Formula, Space group, Method, Result
LiSrP, P-6m2, r2SCAN+rVV10, frequency of the lowest-lying optic mode at the zone centre 136 cm^-1; highest optical phonon frequency for q → 0 including the nonanalytic term 469 cm^-1; average polar-mode frequency ⟨ω⟩ 150 cm^-1
cubic CsSnCl3, Pm-3m, r2SCAN+rVV10, frequency of the lowest-lying optic mode at the zone centre -58 cm^-1; highest optical phonon frequency for q → 0 including the nonanalytic term 224 cm^-1
Tl₂NaKCl₆, R3, r2SCAN+rVV10, frequency of the lowest-lying optic mode at the zone centre 8 cm^-1; highest optical phonon frequency for q → 0 including the nonanalytic term 281 cm^-1
Sr(SeCN)2, C2/c, r2SCAN+rVV10, frequency of the lowest-lying optic mode at the zone centre 28 cm^-1; highest optical phonon frequency for q → 0 including the nonanalytic term 2116 cm^-1
sulvanite-type copper tantalum sulfide, -, r2SCAN+rVV10, frequency of the lowest-lying optic mode at the zone centre 85 cm^-1; highest optical phonon frequency for q → 0 including the nonanalytic term 421 cm^-1
lead(II) hexacyanoferrate(II), P-3, r2SCAN+rVV10, frequency of the lowest-lying optic mode at the zone centre 67 cm^-1; highest optical phonon frequency for q → 0 including the nonanalytic term 2166 cm^-1
indium oxide chloride, Pmmn, r2SCAN+rVV10, frequency of the lowest-lying optic mode at the zone centre 78 cm^-1; highest optical phonon frequency for q → 0 including the nonanalytic term 641 cm^-1
TlAsS₂, R-3m, r2SCAN+rVV10, frequency of the lowest-lying optic mode at the zone centre -87 cm^-1; highest optical phonon frequency for q → 0 including the nonanalytic term 282 cm^-1
AlKTe₂, I4/mcm, r2SCAN+rVV10, frequency of the lowest-lying optic mode at the zone centre 62 cm^-1; highest optical phonon frequency for q → 0 including the nonanalytic term 345 cm^-1
cubic perovskite barium lithium fluoride, -, r2SCAN+rVV10, frequency of the lowest-lying optic mode at the zone centre 148 cm^-1; highest optical phonon frequency for q → 0 including the nonanalytic term 511 cm^-1
ferrielectric copper indium phosphorus sulfide, -, r2SCAN+rVV10, frequency of the lowest-lying optic mode at the zone centre 27 cm^-1; highest optical phonon frequency for q → 0 including the nonanalytic term 598 cm^-1; average polar-mode frequency ⟨ω⟩ 111 cm^-1
SnKAs, P6₃mc, r2SCAN+rVV10, frequency of the lowest-lying optic mode at the zone centre 39 cm^-1; highest optical phonon frequency for q → 0 including the nonanalytic term 223 cm^-1
Co₂ThH₆, P6/mmm, DFT (PBEsol), frequency of the lowest-lying optic mode at the zone centre 111 cm^-1; maximum zone-center phonon frequency without the nonanalytic correction 1461 cm^-1; vibrational frequency of hydrogen moving in phase with its own copies 1208 cm^-1
lithium trifluoroberyllate, Fmmm, r2SCAN+rVV10, frequency of the lowest-lying optic mode at the zone centre 78 cm^-1; highest optical phonon frequency for q → 0 including the nonanalytic term 1022 cm^-1
Al₂Be₃Na₂F₁₄, P1, r2SCAN+rVV10, frequency of the lowest-lying optic mode at the zone centre 38 cm^-1; highest optical phonon frequency for q → 0 including the nonanalytic term 953 cm^-1
ThOCl₂, P2₁/m, r2SCAN+rVV10, frequency of the lowest-lying optic mode at the zone centre 87 cm^-1; highest optical phonon frequency for q → 0 including the nonanalytic term 597 cm^-1; average polar-mode frequency ⟨ω⟩ 160 cm^-1
SnPbS₂, R-3m, r2SCAN meta-GGA, frequency of the lowest-lying optic mode at the zone centre -58 cm^-1; maximum zone-center phonon frequency without the nonanalytic correction 229 cm^-1
IrLi₃, Fm-3m, r2SCAN meta-GGA, frequency of the lowest-lying optic mode at the zone centre 227 cm^-1; maximum zone-center phonon frequency without the nonanalytic correction 428 cm^-1
Li2Rh2PdZn, P-6m2, r2SCAN meta-GGA, frequency of the lowest-lying optic mode at the zone centre 38 cm^-1; maximum zone-center phonon frequency without the nonanalytic correction 429 cm^-1
Pb₃CN₂S₂, C2/m, r2SCAN+rVV10, frequency of the lowest-lying optic mode at the zone centre 25 cm^-1; highest optical phonon frequency for q → 0 including the nonanalytic term 2155 cm^-1
K₄Po₂Te, R-3m, r2SCAN+rVV10, frequency of the lowest-lying optic mode at the zone centre 25 cm^-1; highest optical phonon frequency for q → 0 including the nonanalytic term 137 cm^-1
bismuth selenide iodide, C2/m, r2SCAN+rVV10, frequency of the lowest-lying optic mode at the zone centre 37 cm^-1; highest optical phonon frequency for q → 0 including the nonanalytic term 183 cm^-1
Cd₂Pt₂La, I4/mmm, DFT (PBEsol), frequency of the lowest-lying optic mode at the zone centre 65 cm^-1; maximum zone-center phonon frequency without the nonanalytic correction 162 cm^-1; vibrational frequency of lanthanum moving in phase with its own copies 78 cm^-1
RbIBrCl, Cm, r2SCAN+rVV10, frequency of the lowest-lying optic mode at the zone centre 55 cm^-1; highest optical phonon frequency for q → 0 including the nonanalytic term 257 cm^-1
ScKRb₂Cl₆, Fm-3m, r2SCAN+rVV10, frequency of the lowest-lying optic mode at the zone centre -56 cm^-1; highest optical phonon frequency for q → 0 including the nonanalytic term 367 cm^-1
K3NaBe2F8, P-3m1, r2SCAN+rVV10, frequency of the lowest-lying optic mode at the zone centre 10 cm^-1; highest optical phonon frequency for q → 0 including the nonanalytic term 992 cm^-1
FeOCl-type zirconium chloronitride, -, r2SCAN+rVV10, frequency of the lowest-lying optic mode at the zone centre 81 cm^-1; highest optical phonon frequency for q → 0 including the nonanalytic term 725 cm^-1; lowest principal value of static εr 4.55
beryllium difluoride, P6/m, r2SCAN+rVV10, frequency of the lowest-lying optic mode at the zone centre 28 cm^-1; highest optical phonon frequency for q → 0 including the nonanalytic term 981 cm^-1
CaBa₂I₃Cl₃, P31m, r2SCAN+rVV10, frequency of the lowest-lying optic mode at the zone centre 61 cm^-1; highest optical phonon frequency for q → 0 including the nonanalytic term 241 cm^-1; average polar-mode frequency ⟨ω⟩ 101 cm^-1
PdCs₂I₆, I4/mmm, r2SCAN+rVV10, frequency of the lowest-lying optic mode at the zone centre 20 cm^-1; highest optical phonon frequency for q → 0 including the nonanalytic term 210 cm^-1
BaAuTl3, I4mm, DFT (PBEsol), frequency of the lowest-lying optic mode at the zone centre 24 cm^-1; maximum zone-center phonon frequency without the nonanalytic correction 122 cm^-1; vibrational frequency of barium moving in phase with its own copies 59 cm^-1
LiAsTe₂, Cc, r2SCAN+rVV10, frequency of the lowest-lying optic mode at the zone centre 48 cm^-1; highest optical phonon frequency for q → 0 including the nonanalytic term 239 cm^-1